DFT results

At the PBEsol (partly with r²SCAN force constants) + T-matrix and Boltzmann transport level, a substitutional selenium atom in elemental silicon-I (q = +2, n_def = 1 × 10²⁰ cm⁻³, no scattering by free carriers) (remark: the same calculation in r2SCAN missed its lab check on dopants that give free carriers; from a small supercell, whose images affect the defect strongly) shows a ⟨τph-def⁻¹⟩ at 1 THz (mass difference only) of 0.12 ns⁻¹, a ⟨τph-def⁻¹⟩ at 1.5 THz (mass difference only) of 0.77 ns⁻¹, a ⟨τph-def⁻¹⟩ at 2 THz (mass difference only) of 3.8 ns⁻¹, a ⟨τph-def⁻¹⟩ at 3 THz (mass difference only) of 100 ns⁻¹, a ⟨τph-def⁻¹⟩ at 4 THz (mass difference only) of 53 ns⁻¹ and a ⟨τph-def⁻¹⟩ at 6 THz (mass difference only) of 36 ns⁻¹.
According to r²SCAN-D4//ωB97X-D3(BJ), the dipolar dissociation (DD) channel e⁻ + IrF5 → F⁻ + [IrF4]⁺ + e⁻ (gas phase) (remark: not checked against measurements; a ground state's spin is unsure) has a thermodynamic energy threshold E_thr at 0 K of 10.50 eV.
At the r²SCAN+rVV10 level, the reaction OH(surface) + HF(g) → F(surface) + H2O(g) on amorphous HfO2 with 6.7 OH per nm², after replacing 3.3 OH per nm² by F (1.20 nm² cell) (remark: not checked against measurements; a rebuilt layer, which a real surface needn't reach; one patch of a glass that a learned potential made) shows an integral reaction energy at this coverage, averaged from zero coverage of -0.55 eV and a mean differential reaction energy over the coverage step from 1.7 per nm² to this coverage of -0.47 eV.
At the r²SCAN + T-matrix and Boltzmann transport level, a calcium substitutional on silicon in zinc-blende GeSi (ordered structure, charge state -2, off-center Ca, free-carrier scattering neglected, defect concentration 1 × 10²⁰ cm⁻³, 300 K, RTA) (remark: this method missed its lab check on dopants that give free carriers; the real, disordered material conducts heat much less well) shows a phonon frequency f_50 at 50% of the accumulated κph of 1.2 THz and a MFP below which phonons contribute 50% of the lattice thermal conductivity of 800 nm.
At the r²SCAN+rVV10 with PBEsol's Born charges and ε∞ level, rutile TiO2 with 2 Ga for Ti and 2 Ta for Ti in 8 formula units (lowest arrangement found, stress-free, space group Cm, the ideal rutile cell's axes a ≤ b, single domain at 0 K and fixed strain) (remark: this method missed its lab check; functionals disagree on whether it's polar; the cell is polar, so this may be a frozen ferroelectric's response; undoped rutile TiO2 comes out much too soft) shows a differential permittivity along b averaged over fields from −1 to +1 MV/cm of 116, an induced polarization ΔPb at 1 MV/cm (E ∥ b, polarity with the weaker response) of 9.75 μC/cm², an energy-storage density W at E = 1 MV/cm (E ∥ b, stiffer polarity) of 4.24 J/cm³, a b-axis polarization induced by a 1 MV/cm field of the softer polarity of 10.63 μC/cm² and a dielectric energy density at 1 MV/cm applied in the more easily polarised sense of the b axis of 4.52 J/cm³.
At the r2SCAN level, an In atom (bonded to 6 O; 3.21 Å from the defect) at interstitial H (charge -1; as a hydroxyl; nearest metals Ga at 2.2 Å, Zn at 2.4 Å, Ga at 2.4 Å, In at 2.9 Å and Ga at 3.0 Å) in non-crystalline InGaZnO4 (remark: not checked against measurements; a learned potential made the glass; metals trap two of the electrons, and in HSE06 such forms are almost never as stable as charge +1; includes a lasting rearrangement of the glass; without the cell's charged background, about 0.2 eV higher per unit of positive charge; with the core hole its sign may differ) shows an initial-state In 1s core-level shift (CLS) from the mean In binding energy in the defect-free film of 0.04 eV and a defect-induced initial-state shift in the In 1s binding energy of the same atom of -0.10 eV.
According to r²SCAN+rVV10, single Cs adatom on freestanding single-layer h-BN with an N-centred tetravacancy (central N and its three neighbours removed) (relaxed adsorption geometry) has an electrons lost by Cs according to Bader charge analysis of 0.89 e, a Hirshfeld magnetic moment of Cs of 0.01 Bohr magnetons, a total magnetic moment of 1 Bohr magnetons, a d_min(Cs–N) of 3.12 Å and a d_min(Cs–B) of 3.32 Å.
According to r²SCAN+rVV10, the ligand transfer O* + MoF6 → O-MoF5* + F*, which hands F to a top Ga atom (originally bonded to 3 O) on bare beta-Ga2O3(010) (simulation cell with a 1.37 nm² cross-section parallel to the surface) (remark: not checked against measurements; the surface is metastable, as it has a lower form) has a transition-state energy relative to the separated reactants of -2.48 eV and a reverse activation barrier, Ea,rev of 0.23 eV.